Formula, Space group, System, Theory, Maximum isomer shift difference Δδ between ⁵⁷Fe sites [mm/s], ⁵⁷Fe Mössbauer quadrupole splitting ΔEQ [mm/s]
Fe3Si, Fm-3m, element: Fe, r2SCAN meta-GGA, 0.11, 0.00
full-Heusler VFe2Si, -, element: Fe, r2SCAN meta-GGA, 0.00, 0.01
Fe7Zn2O12, "I4_1/amd, tetragonal", element: Fe, r2SCAN meta-GGA, 0.05, 0.39